ωB97X-D3(BJ) gives gaseous WCl5(NHMe2)⁻ (triplet, anion of: pentachloro(dimethylamine)tungsten) a largest Cl-W-N angle of 173 degrees.
ωB97X-D3(BJ) gives gaseous WCl5(NCO)⁻ (doublet, anion of: pentachloro(isocyanato)tungsten) a largest Cl-W-N angle of 180 degrees.